Calculated properties

ZrO2(-111) (monoclinic, clean surface), surface Zr atom (bonded to 6 O, and to O of the adsorbate; 1.3 Å below the adsorbate-free surface's top heavy atom; one of 2 alike) beside reacted HCOOH (split into CHO2 (on Zr) and H (on O)), coverage 0.75 per nm² by HSE06 ΔSCF on r2SCAN+rVV10 geometries (remark: its lab check passed, but had no case like this; its calibration, in a metal, may not carry over; other products may be lower; less sure for a transition metal in a compound) -> core-level Zr 3d5/2 binding energy (from the vacuum level of the adsorbate-free surface, calibrated to one measured line) 186.85 eV